DFT results

Er:Hf₀.₅Zr₀.₅O₂ in the antipolar Pbca phase, 12.5 cation% Er, with compensating V_O on 3.12% of O sites, relaxed lattice parameters and positions (zero stress), one Hf₁₄Zr₁₄Er₄O₆₂ SQS, no configurational averaging by r2SCAN meta-GGA (remark: not checked against measurements) -> shortest edge of the pseudocubic cell 5.072 Å, middle edge of the pseudocubic cell 5.136 Å, longest edge of the pseudocubic cell 5.266 Å
antipolar orthorhombic (Pbca) Hf0.5Zr0.5O2 with Ti on 6.25% of the cation sites, stress-free, one quasi-random Hf15Zr15Ti2O64 cell by r2SCAN+rVV10 (remark: not checked against measurements) -> shortest edge of the pseudocubic cell 4.992 Å, middle edge of the pseudocubic cell 5.051 Å, longest edge of the pseudocubic cell 5.223 Å
neodymium-doped tetragonal ZrO₂ (space group P42/nmc) with Nd on 6.25% of its cation sites and compensating vacancies on 1.56% of its O sites, in-plane cell vectors of the polar phase's (111) plane scaled by 0% biaxial strain, own orientation of lowest energy, one special quasi-random Zr₃₀Nd₂O₆₃ cell by DFT (PBEsol) (remark: not checked against measurements; the tetragonal cell is distorted, and is tetragonal only on average) -> shortest edge of the pseudocubic cell 5.102 Å, middle edge of the pseudocubic cell 5.128 Å, longest edge of the pseudocubic cell 5.182 Å
Sr:ZrO₂ in the antipolar Pbca phase, 3.12 cation% Sr, with compensating V_O on 1.56% of O sites, in-plane cell vectors of the polar phase's (001) plane scaled by 0% biaxial strain, own orientation of lowest energy, one special quasi-random Zr₃₁SrO₆₃ cell by r2SCAN meta-GGA (remark: not checked against measurements) -> shortest edge of the pseudocubic cell 5.078 Å, middle edge of the pseudocubic cell 5.114 Å, longest edge of the pseudocubic cell 5.297 Å
magnesium-doped tetragonal HfO₂ (space group P42/nmc) with Mg on 3.12% of its cation sites and compensating vacancies on 1.56% of its O sites, in-plane cell vectors of the polar phase's (001) plane scaled by -1% biaxial strain, own orientation of lowest energy, one special quasi-random Hf₃₁MgO₆₃ cell by DFT (PBEsol) (remark: not checked against measurements; the tetragonal cell is distorted, and is tetragonal only on average) -> shortest edge of the pseudocubic cell 4.965 Å, middle edge of the pseudocubic cell 5.114 Å, longest edge of the pseudocubic cell 5.168 Å
non-polar orthorhombic HfO₂ (space group Pbcn) doped with 6.25 cat.% Ti, in-plane cell vectors of the polar phase's (111) plane scaled by +3% biaxial strain, own orientation of lowest energy, one special quasi-random Hf₃₀Ti₂O₆₄ cell by r2SCAN meta-GGA (remark: not checked against measurements) -> shortest edge of the pseudocubic cell 4.986 Å, middle edge of the pseudocubic cell 5.196 Å, longest edge of the pseudocubic cell 5.586 Å
aluminum-doped tetragonal Hf₀.₅Zr₀.₅O₂ (space group P42/nmc) with Al on 6.25% of its cation sites and compensating vacancies on 1.56% of its O sites, in-plane cell vectors of the polar phase's (001) plane scaled by -1% biaxial strain, own orientation of lowest energy, one special quasi-random Hf₁₅Zr₁₅Al₂O₆₃ cell by DFT (PBEsol) (remark: not checked against measurements) -> shortest edge of the pseudocubic cell 4.964 Å, middle edge of the pseudocubic cell 5.070 Å, longest edge of the pseudocubic cell 5.178 Å
antipolar orthorhombic (Pbca) ZrO2, clamped to the polar phase's (001) plane at 0% biaxial strain, in its own lowest orientation by r2SCAN+rVV10 (remark: not checked against measurements) -> shortest edge of the pseudocubic cell 5.036 Å, middle edge of the pseudocubic cell 5.061 Å, longest edge of the pseudocubic cell 5.271 Å
monoclinic (P21/c) ZrO2 with C on 3.12% of the cation sites, stress-free, one quasi-random Zr31CO64 cell by DFT (PBEsol) (remark: not checked against measurements) -> shortest edge of the pseudocubic cell 5.148 Å, middle edge of the pseudocubic cell 5.189 Å, longest edge of the pseudocubic cell 5.314 Å
monoclinic (P21/c) Hf0.5Zr0.5O2 with Ta on 3.12% of the cation sites and N on 1.56% of the anion sites, stress-free, one quasi-random Zr16Hf15TaO63N cell by DFT (PBEsol) (remark: not checked against measurements) -> shortest edge of the pseudocubic cell 5.112 Å, middle edge of the pseudocubic cell 5.183 Å, longest edge of the pseudocubic cell 5.290 Å
monoclinic P21/c HfO₂ with 6.25% cation-site Er doping and 1.56% of O sites vacant for charge compensation, in-plane cell vectors of the polar phase's (001) plane scaled by 0% biaxial strain, own orientation of lowest energy, one special quasi-random Hf₃₀Er₂O₆₃ cell by DFT-LDA (remark: not checked against measurements) -> shortest edge of the pseudocubic cell 4.991 Å, middle edge of the pseudocubic cell 5.193 Å, longest edge of the pseudocubic cell 5.233 Å
tetragonal (P42/nmc) HfO2 with Ga on 18.8% of the cation sites and compensating vacancies on 4.69% of the O sites, stress-free, one quasi-random Hf26Ga6O61 cell by r2SCAN+rVV10 (remark: not checked against measurements; the tetragonal cell is distorted, and is tetragonal only on average) -> shortest edge of the pseudocubic cell 5.029 Å, middle edge of the pseudocubic cell 5.057 Å, longest edge of the pseudocubic cell 5.141 Å
monoclinic (P21/c) ZrO2 with Be on 6.25% of the cation sites and compensating vacancies on 3.12% of the O sites, stress-free, one quasi-random Zr30Be2O62 cell by r2SCAN meta-GGA (remark: not checked against measurements) -> shortest edge of the pseudocubic cell 5.166 Å, middle edge of the pseudocubic cell 5.185 Å, longest edge of the pseudocubic cell 5.352 Å
Be:Hf₀.₅Zr₀.₅O₂ in the antipolar Pbca phase, 9.38 cation% Be, with compensating V_O on 4.69% of O sites, relaxed lattice parameters and positions (zero stress), one Zr₁₅Hf₁₄Be₃O₆₁ SQS, no configurational averaging by r2SCAN+rVV10 (remark: not checked against measurements) -> shortest edge of the pseudocubic cell 5.044 Å, middle edge of the pseudocubic cell 5.067 Å, longest edge of the pseudocubic cell 5.199 Å
calcium-doped tetragonal ZrO₂ (space group P42/nmc) with Ca on 3.12% of its cation sites and compensating vacancies on 1.56% of its O sites, in-plane cell vectors of the polar phase's (001) plane scaled by -2% biaxial strain, own orientation of lowest energy, one special quasi-random Zr₃₁CaO₆₃ cell by r2SCAN meta-GGA (remark: not checked against measurements) -> shortest edge of the pseudocubic cell 4.974 Å, middle edge of the pseudocubic cell 5.142 Å, longest edge of the pseudocubic cell 5.182 Å
m-phase HfO₂ (P21/c) containing lutetium at 12.5% and niobium at 12.5% of all cations, relaxed lattice parameters and positions (zero stress), one Hf₂₄Lu₄Nb₄O₆₄ SQS, no configurational averaging by DFT-LDA (remark: not checked against measurements) -> shortest edge of the pseudocubic cell 5.051 Å, middle edge of the pseudocubic cell 5.152 Å, longest edge of the pseudocubic cell 5.211 Å
cadmium-doped tetragonal Hf₀.₅Zr₀.₅O₂ (space group P42/nmc) with Cd on 6.25% of its cation sites and compensating vacancies on 3.12% of its O sites, relaxed lattice parameters and positions (zero stress), one Hf₁₅Zr₁₅Cd₂O₆₂ SQS, no configurational averaging by DFT-LDA (remark: not checked against measurements; the tetragonal cell is distorted, and is tetragonal only on average) -> shortest edge of the pseudocubic cell 5.047 Å, middle edge of the pseudocubic cell 5.052 Å, longest edge of the pseudocubic cell 5.096 Å
m-phase Hf₀.₅Zr₀.₅O₂ (P21/c) containing aluminum at 6.25% and tungsten at 3.12% of all cations, relaxed lattice parameters and positions (zero stress), one Zr₁₅Hf₁₄Al₂WO₆₄ SQS, no configurational averaging by DFT-LDA (remark: not checked against measurements) -> shortest edge of the pseudocubic cell 5.043 Å, middle edge of the pseudocubic cell 5.115 Å, longest edge of the pseudocubic cell 5.232 Å
HfO₂ (Pbcn, SG 60) with iron at 6.25% of cation sites, charge neutrality being kept by oxygen vacancies at 1.56% of oxygen sites, relaxed lattice parameters and positions (zero stress), one Hf₃₀Fe₂O₆₃ SQS, no configurational averaging by DFT (PBEsol) (remark: not checked against measurements) -> shortest edge of the pseudocubic cell 4.899 Å, middle edge of the pseudocubic cell 5.188 Å, longest edge of the pseudocubic cell 5.694 Å
monoclinic (P21/c) HfO2 with Y on 12.5% of the cation sites and compensating vacancies on 3.12% of the O sites, with the dopants filling adjacent cation planes in turn, normal to the polar phase's a axis, supercell of Hf₂₈Y₄O₆₂, σij = 0 for all components by r2SCAN+rVV10 -> shortest edge of the pseudocubic cell 5.145 Å, middle edge of the pseudocubic cell 5.189 Å, longest edge of the pseudocubic cell 5.307 Å
monoclinic P21/c Hf₀.₅Zr₀.₅O₂ with 3.12% cation-site Mg doping and 1.56% of O sites vacant for charge compensation, in-plane cell vectors of the polar phase's (001) plane scaled by +1% biaxial strain, own orientation of lowest energy, one special quasi-random Zr₁₆Hf₁₅MgO₆₃ cell by r2SCAN meta-GGA (remark: not checked against measurements) -> shortest edge of the pseudocubic cell 5.100 Å, middle edge of the pseudocubic cell 5.259 Å, longest edge of the pseudocubic cell 5.310 Å
tetragonal (P42/nmc) Hf0.5Zr0.5O2 with Ti on 6.25% of the cation sites, clamped to the polar phase's (111) plane at -2% biaxial strain, in its own lowest orientation, one quasi-random Hf15Zr15Ti2O64 cell by r2SCAN+rVV10 (remark: not checked against measurements; the tetragonal cell is distorted, and is tetragonal only on average) -> shortest edge of the pseudocubic cell 5.075 Å, middle edge of the pseudocubic cell 5.100 Å, longest edge of the pseudocubic cell 5.242 Å
manganese-doped tetragonal Hf₀.₅Zr₀.₅O₂ (space group P42/nmc) with Mn on 9.38% of its cation sites and compensating vacancies on 4.69% of its O sites, relaxed lattice parameters and positions (zero stress), one Zr₁₅Hf₁₄Mn₃O₆₁ SQS, no configurational averaging by r2SCAN+rVV10 (remark: not checked against measurements; the tetragonal cell is distorted, and is tetragonal only on average; an electronic state is unsure) -> shortest edge of the pseudocubic cell 5.096 Å, middle edge of the pseudocubic cell 5.096 Å, longest edge of the pseudocubic cell 5.104 Å
monoclinic (P21/c) Hf0.5Zr0.5O2 with Mg on 9.38% of the cation sites and compensating vacancies on 4.69% of the O sites, stress-free, one quasi-random Zr15Hf14Mg3O61 cell by r2SCAN meta-GGA (remark: not checked against measurements) -> shortest edge of the pseudocubic cell 5.146 Å, middle edge of the pseudocubic cell 5.155 Å, longest edge of the pseudocubic cell 5.301 Å
Si-doped monoclinic HfO₂ (P21/c) with 3.12% of cation sites doped and uncompensated O vacancies on 1.56% of O sites, relaxed lattice parameters and positions (zero stress), one Hf₃₁SiO₆₃ SQS, no configurational averaging by DFT (PBEsol) (remark: not checked against measurements) -> shortest edge of the pseudocubic cell 5.111 Å, middle edge of the pseudocubic cell 5.157 Å, longest edge of the pseudocubic cell 5.290 Å
monoclinic (P21/c) ZrO2 with Sm on 12.5% of the cation sites and compensating vacancies on 3.12% of the O sites, stress-free, one quasi-random Zr28Sm4O62 cell by r2SCAN meta-GGA (remark: not checked against measurements) -> shortest edge of the pseudocubic cell 5.209 Å, middle edge of the pseudocubic cell 5.261 Å, longest edge of the pseudocubic cell 5.366 Å
P42/nmc-phase ZrO₂ with 6.25% Al cation substitution, charge-compensated by vacancies on 1.56% of O sites, plus uncompensated vacancies on another 3.12% of O sites, relaxed lattice parameters and positions (zero stress), one Zr₃₀Al₂O₆₁ SQS, no configurational averaging by r2SCAN meta-GGA (remark: not checked against measurements) -> shortest edge of the pseudocubic cell 5.065 Å, middle edge of the pseudocubic cell 5.066 Å, longest edge of the pseudocubic cell 5.194 Å
monoclinic P21/c ZrO₂ with 12.5% cation-site Dy doping and 3.12% of O sites vacant for charge compensation, relaxed lattice parameters and positions (zero stress), one Zr₂₈Dy₄O₆₂ SQS, no configurational averaging by DFT-LDA (remark: not checked against measurements) -> shortest edge of the pseudocubic cell 5.134 Å, middle edge of the pseudocubic cell 5.191 Å, longest edge of the pseudocubic cell 5.275 Å
antipolar Pbca phase of ZrO₂ with 18.8% Sn substitution on the cation sublattice, relaxed lattice parameters and positions (zero stress), one Zr₂₆Sn₆O₆₄ SQS, no configurational averaging by DFT-LDA (remark: not checked against measurements) -> shortest edge of the pseudocubic cell 4.986 Å, middle edge of the pseudocubic cell 5.031 Å, longest edge of the pseudocubic cell 5.202 Å
Ga:Hf₀.₅Zr₀.₅O₂ in the antipolar Pbca phase, 6.25 cation% Ga, with compensating V_O on 1.56% of O sites, in-plane cell vectors of the polar phase's (111) plane scaled by +3% biaxial strain, own orientation of lowest energy, one special quasi-random Hf₁₅Zr₁₅Ga₂O₆₃ cell by r2SCAN meta-GGA (remark: not checked against measurements) -> shortest edge of the pseudocubic cell 5.092 Å, middle edge of the pseudocubic cell 5.138 Å, longest edge of the pseudocubic cell 5.288 Å
Si-doped m-Hf₀.₅Zr₀.₅O₂ (P21/c), 6.25 cat% Si, in-plane cell vectors of the polar phase's (111) plane scaled by +3% biaxial strain, own orientation of lowest energy, one special quasi-random Hf₁₅Zr₁₅Si₂O₆₄ cell by r2SCAN+rVV10 (remark: not checked against measurements) -> shortest edge of the pseudocubic cell 4.983 Å, middle edge of the pseudocubic cell 5.185 Å, longest edge of the pseudocubic cell 5.276 Å
Sc:ZrO₂ in the antipolar Pbca phase, 6.25 cation% Sc, with compensating V_O on 1.56% of O sites, in-plane cell vectors of the polar phase's (111) plane scaled by -2% biaxial strain, own orientation of lowest energy, one special quasi-random Zr₃₀Sc₂O₆₃ cell by r2SCAN meta-GGA (remark: not checked against measurements) -> shortest edge of the pseudocubic cell 5.021 Å, middle edge of the pseudocubic cell 5.071 Å, longest edge of the pseudocubic cell 5.223 Å